crystal & symmetry & case & functional & remark & result \\
\hline
antipolar orthorhombic (Pbca) Hf0.5Zr0.5O2 with Ba on 6.25% of the cation sites and compensating vacancies on 3.12% of the O sites & - & clamped to the polar phase's (111) plane at 0% biaxial strain, in its own lowest orientation, one quasi-random Hf15Zr15Ba2O62 cell & DFT (r2SCAN) & not checked against measurements & shortest edge of the pseudocubic cell 5.030 Å; middle edge of the pseudocubic cell 5.150 Å; longest edge of the pseudocubic cell 5.309 Å \\
ZrSiO4 & I41/amd & La on Zr's site next to Y on Zr's site, in its lowest form at each charge & hybrid DFT (HSE06) & the supercell may bias an open shell's anisotropy; it may have changed its form; not checked against measurements & transition level above the valence band top at +2% biaxial strain in the (001) plane (0/-1) 0.408 eV \\
bare Ta(110) substrate & - & ordered monolayer of the thiol C11H24S (R-SH → RS* + ½ H2, R = undecyl) & BEEF-vdW on rev-vdW-DF2 geometries & not checked against measurements; a small difference, which magnifies errors & reaction energy per added molecule (on going from 3.72 to 4.35 per nm², negative if favourable) -3.2 eV; reaction energy per added molecule (on going from 4.35 to 5.21 per nm², negative if favourable) -1.0 eV \\
alpha-quartz GeO$_2$ & P3$_1$21 & Be$_\text{Ge}$ defect & hybrid DFT (HSE06) & the host's gap may be too narrow & transition level above valence band (-1/-2) 3.18 eV; transition level below conduction band (-1/-2) 2.40 eV \\
HCl adsorbed on Ni-terminated δ-Ni2Si(100) (axes b < a < c) precovered with 9.6 SiCl per nm² & - & 1.05 nm² cell & rev-vdW-DF2 & this method missed its lab check on clean surfaces & adsorption energy (negative if bound) -0.20 eV \\
amorphous InZnO_x (In/Zn = 1/1) & - & O atom (bonded to 1 In and 3 Zn; 2.77 Å from the defect) at interstitial H (charge -1; as H on metal; nearest metals Zn at 1.7 Å, Zn at 1.8 Å, Zn at 2.8 Å, Zn at 3.1 Å and In at 3.5 Å) & HSE06 on r2SCAN geometries & such values missed their lab check; a learned potential made the glass; usually not the lowest form at this charge & quadrupole coupling C_Q of ¹⁷O -1.97 MHz \\
bare Co(0001) & - & C atom (bonded to H, 2 C and Mg; one of 3 alike) of intact adsorbed MgCp2, coverage 1.19 per nm² & RPBE ΔSCF on r2SCAN+rVV10 geometries & not checked against measurements; partly dissociated, with a bond stretched by over 18%; at best metastable, as a reacted form is lower & core-level C 1s binding-energy shift (relative to C bonded to H, 2 C and Mg in gaseous MgCp2, after adding the adsorbate-free surface's work function) -0.78 eV \\
wurtzite BeO with Mg on 4.17% of the cation sites & - & stress-free, one quasi-random Be46Mg2O48 cell, uniform polarization reversal through the layered hexagonal structure & DFT (PBEsol) & - & spontaneous polarization (half the charge switched along c) 120.9 μC/cm² \\
α-cristobalite SiO2(101) with 4.9 single silanols per nm² & - & reaction O-Fe(acac)2* + H2O → O-Fe(OH)(acac)* + Hacac (co-reactant's ligand exchange; following O-H* + Fe(acac)3 → O-Fe(acac)2* + Hacac; the grafted Fe is bonded to one O of the surface), 1.63 nm² cell & r2SCAN+rVV10 & - & Bader charge of the reacting Fe atom at the transition state 1.92 e \\
polar orthorhombic (Pca21) HfO2 with La on 12.5% of the cation sites, Si on 6.25% of the cation sites and compensating vacancies on 3.12% of the O sites & - & stress-free, one quasi-random Hf26La4Si2O62 cell, single domain, axis 1 the long one and 3 along the polarization as counted from fluorite & r2SCAN+rVV10 & - & clamped-ion piezoelectric constant e33 0.47 C/m²; internal-strain part of the piezoelectric constant e33 -1.12 C/m²; clamped-ion elastic constant C33 416 GPa \\
amorphous SiO2 between Mo(110) electrodes with 1.8 more O per nm² & - & added N atom (bonded to 1 Si at 1.74 Å and 3 Mo at 2.14 Å; 1.5 Å outside the electrode's outer plane) at N on O's site (1.5 Å outside the electrode's outer plane) in a stack & r2SCAN ΔSCF & atoms' shifts narrowly missed their lab check; one small model of the interface; the stack has a lower, rebuilt form; the oxide's binding energies are probably too high & core-level N 1s binding energy (from the Fermi level, calibrated to one measured line) 397.03 eV \\
a-In-Ga-Zn-O (In:Ga:Zn = 5:1:3) containing an Cl_i defect & - & site average, E$_F$ at the conduction-band edge, referenced to ½Cl$_2$ & HISS & a learned potential made the glass; not checked against measurements & formation energy (charge -1) -1.10 eV \\
a shorted capacitor of polar (Pca21) Hf0.5Zr0.5O2 (001) between Ti-ended TiN(111) electrodes & - & 8 cation planes thick, ordered alloy, rock-salt TiN strained to fit the film, abrupt single-domain model, polarization counted from cubic fluorite, with Ru in place of the metal of the electrode's first plane at its top interface, polarized toward the top interface, at the interface that the polarization points toward & r2SCAN+rVV10 & not checked against measurements; the film reconstructed here & areal density of contacts from the film's Hf to the electrode's Ru 11.4 per nm²; shortest length of contacts from the film's Hf to the electrode's Ru 2.78 Å; mean length of contacts from the film's Hf to the electrode's Ru 3.15 Å \\
amorphous In-Ga-Zn-O (In:Ga:Zn = 1:4:1) & - & O atom (bonded to 3 Ga; 2.86 Å from the defect) at interstitial H (charge +1; as a hydroxyl; nearest metals Ga at 2.5 Å, Ga at 2.6 Å, Ga at 2.6 Å, Ga at 3.1 Å and Ga at 3.2 Å) & DFT (r2SCAN) & not checked against measurements; a learned potential made the glass; without the cell's charged background, about 0.2 eV higher per unit of positive charge; with the core hole its sign may differ & initial-state O 1s binding-energy shift (relative to its element's mean in the defect-free film) 0.15 eV; initial-state O 1s binding-energy shift (relative to the same atom without the defect) 0.16 eV \\
hydroxylated wurtzite ZnO(0001), with 5.6 bridging OH per nm² & - & Sn atom (in C3H10NOSn; bonded to O, C and N, and to 2 O of the surface) of the adsorbed product of the step O-SnMe(NMe2)2* + H2O → O-SnMe(NMe2)(OH)* + HNMe2 (earlier: SnMe(NMe2)3 binds at O-H and loses NMe2 as HNMe2), coverage 0.92 per nm² & PBEsol ΔSCF on r2SCAN+rVV10 geometries & not checked against measurements; the slab has an unscreened polarization field; the product may have lower forms & core-level Sn 3d5/2 binding-energy shift (relative to Sn bonded to 3 N and C in gaseous SnMe(NMe2)3) -2.02 eV \\
gaseous V2(C8H6)(C5H5)2 (C8H6 has SMILES C1=CC2=CC=CC2=C1) & - & of the crystal in space group P21/c, Z = 4 (primitive cell) & rev-vdW-DF2 & the crystal's bond lengths may be wrong, to judge by measurements & dipole moment 1.05 D; mean V-C bond length 2.260 Å; mean bridged V-V distance 2.502 Å \\
amorphous InZnO_x (In/Zn = 2/1) & - & O atom (bonded to 3 In and 1 Zn; 2.76 Å from the defect) at an O vacancy holding one H (charge -1; as H on metal; the missing O was bonded to 3 In; nearest metals In at 1.7 Å, In at 1.9 Å, In at 2.2 Å, In at 3.3 Å and In at 3.7 Å) & DFT (r2SCAN) & such values missed their lab check; a learned potential made the glass; it may ionize in a larger cell; metals trap two of the electrons, and in HSE06 such forms are almost never as stable as charge +1 & quadrupole coupling C_Q of ¹⁷O 2.39 MHz; field-gradient asymmetry η 0.50 \\
bare rutile TiO2(110) & - & ordered monolayer of the phosphonic acid C11H25O3P (R-PO(OH)2 → RPO3H* + H*, R = undecyl, H* on a surface anion), 5.23 molecules per nm², 2 per cell & BEEF-vdW on rev-vdW-DF2 geometries & not checked against measurements; sensitive to the slab's thickness; not every molecule is bonded to the surface; protons moved, so the layer isn't quite the equation's product & reaction energy per molecule (from the uncoated surface and the gas, negative if favourable) -1.90 eV \\
Ru-Al compound Ru$_2$Al$_3$ & I4/mmm & suspended (001)-oriented film, 2.86 nm in thickness,, 20 atomic planes, both surfaces ending in Al 1.26 Å above the adjacent Ru plane as cut, current in the [010] direction at 300 K, from atomic-sphere projections & DFT (r2SCAN) & - & share of the ballistic conductance carried by surface states (over 75% of their weight within 5 Å of the surface) 22 % \\
Ti$_2$AlC (titanium aluminum carbide) & P6$_3$/mmc & phosphorus trapped by the carbon vacancy, phosphorus with 6 Ti in its first coordination shell & DFT (r2SCAN) & - & vibrational energy ħω of P in the fixed host (lowest of three modes) 49 meV; vibrational energy ħω of P in the fixed host (middle of three modes) 60 meV; vibrational energy ħω of P in the fixed host (highest of three modes) 60 meV \\
the reaction Cu(hfac)(vtms)(g) + 2 Al(CH3CH(CH2)CH3)3(g) → CuAl2(s) + vtms(g) + 19/8 CH3C(CH2)CH3(g) + 13/2 CH2CCH2(g) + 2 H2O(g) + 6 HF(g) & - & hfac: hexafluoroacetylacetonate, vtms: vinyltrimethylsilane, SiC5H12 & r2SCAN+rVV10//rev-vdW-DF2 & this method missed its lab check, putting depositions too far uphill & electronic reaction energy 14.03 eV; reaction free energy with each gas at 1 bar (200 °C) 1.47 eV; reaction free energy with each gas at 1 bar (300 °C) -0.89 eV; reaction free energy with each gas at 1 bar (400 °C) -3.24 eV \\
antipolar orthorhombic (Pbca) ZrO2 with Zn on 3.12% of the cation sites and compensating vacancies on 1.56% of the O sites & - & clamped to the polar phase's (111) plane at -2% biaxial strain, in its own lowest orientation, one quasi-random Zr31ZnO63 cell & DFT (PBEsol) & not checked against measurements & energy relative to the polar Pca21 film -14.5 meV per formula unit \\
Ge(110) surface with each top-layer Ge bonded to one H, after 8.8 O/nm² are adsorbed & - & removal of one surface atom as GeO(g), simulation cell with a 1.36 nm² cross-section parallel to the surface & RPBE//r2SCAN+rVV10 & not checked against measurements; an upper bound & removal energy (at the easiest site found, with any ligands taken from the surface) 2.63 eV \\
amorphous InGaO_x (In/Ga = 1/2) & - & O atom (bonded to 1 In and 2 Ga at 1.83 to 2.09 Å) (the highest in coupling of 3 such), quenched sample no. 6, free of defects & DFT (r2SCAN) & such values missed their lab check; a learned potential made the glass & quadrupole coupling C_Q of ¹⁷O 5.82 MHz; field-gradient asymmetry η 0.28 \\
clean monoclinic HfO$_2$(001) surface & - & C atom (in CHO2; bonded to H and 2 O) of reacted HCOOH (split into CHO2 (on Hf) and H (on O)), coverage 0.95 × 10¹⁴ cm⁻² & r2SCAN ΔSCF on r2SCAN+rVV10 geometries & not checked against measurements; the surface is metastable, as it has a lower form; other products may be lower; less sure, as electrons probably drifted into a level that the hole pulls down & core-level C 1s binding-energy shift (relative to C bonded to H and 2 O in gaseous HCOOH) -0.89 eV; final-state (screening) part of the C 1s shift (relative to C bonded to H and 2 O in gaseous HCOOH) -2.31 eV \\
otherwise clean InAs(110) surface & - & reaction In(CH3)2* → InCH3* + CH3* (decomposition of an adsorbed fragment; the group's CH3 moves to a surface In atom that is three or more bonds from its site, and its In atom bonds to a surface In atom that is bonded to its site) at two bonded surface atoms (In-CH3 and As-In(CH3)2), cell cross-section 1.57 nm² parallel to the surface & RPBE//r2SCAN+rVV10 & not checked against measurements & reaction energy 0.25 eV; reaction energy (to the product, at the best site found) 0.10 eV \\
h-BN & P6$_3$/mmc & N$_\text{B}$–Si$_\text{B}$ complex, at the measured lattice, charge +1, atom: B with 3 N at 1.42 to 1.54 Å, 2.7 Å from the defect & PBEsol ΔSCF on r2SCAN geometries & such values missed their lab check, which had only other elements & core-level B 1s binding-energy shift (relative to the perfect crystal) 1.42 eV \\
clean GaP(110) & - & reaction As2(g) → As2* (adsorption of a growth species), 1.25 nm² cell & HSE06-D3(BJ)//r2SCAN+rVV10 & its k-points omit Γ, so the gap may be too wide & calculated gap of the thin slab with its surface states (before adsorption) 2.34 eV; highest occupied level of the slab (before adsorption, relative to vacuum) -6.03 eV; lowest unoccupied level of the slab (before adsorption, relative to vacuum) -3.69 eV; calculated gap of the thin slab with its surface states (with the molecule adsorbed) 2.11 eV; highest occupied level of the slab (with the molecule adsorbed, relative to vacuum) -6.07 eV; lowest unoccupied level of the slab (with the molecule adsorbed, relative to vacuum) -3.96 eV \\
O located at the Σ5 (001) twist grain boundary of fcc Rh & - & 0.72 nm² per solute atom & DFT (PBEsol) & the same calculation in r2SCAN missed its lab check & segregation energy from an interstitial site in bulk Rh (negative if bound) (most stable site) -1.49 eV \\
MgO (magnesium oxide) & - & B$_\text{Mg}$–Li$_\text{Mg}$ complex, charge -1, spin 1/2, about Cs symmetry, nucleus: O with 6 Mg at 2.04 to 2.12 Å, 4.16 Å from the atom with the most spin, mean of 2 alike & hybrid DFT (HSE06) & - & principal ¹⁷O hyperfine value (smallest in size) -5.68 MHz; principal ¹⁷O hyperfine value (middle in size) -5.70 MHz; principal ¹⁷O hyperfine value (largest in size) -6.68 MHz; core-polarization part of the isotropic ¹⁷O hyperfine coupling 0.07 MHz \\
TiN(111), with a full layer of NH in the places of the next N & - & Si atom (in C4H12NSi; bonded to 2 H and N, and to N of the surface) of the adsorbed product of the step N-H* + SiH2(NEt2)2 → N-SiH2(NEt2)* + HNEt2, coverage 1.08 per nm² & r2SCAN ΔSCF on r2SCAN+rVV10 geometries & not checked against measurements; an idealized termination; the product may have lower forms; the hole is probably overscreened in this small cell & core-level Si 2p3/2 binding-energy shift (relative to Si bonded to 2 H and 2 N in gaseous SiH2(NEt2)2, after adding the adsorbate-free surface's work function) -2.44 eV; final-state (screening) part of the Si 2p3/2 shift (relative to Si bonded to 2 H and 2 N in gaseous SiH2(NEt2)2, after adding the adsorbate-free surface's work function) -1.89 eV \\
bare Ru(0001) & - & band of the N-H stretch of NH bonded to three Ru (one mode per cell) at the reacting site after the step NH2* → NH* + H* (earlier: NH2 is adsorbed alone), 1.0 nm² cell & rev-vdW-DF2 & such values missed their lab check in r2SCAN+rVV10; the product may have lower forms & harmonic wavenumber 3336 cm-1 \\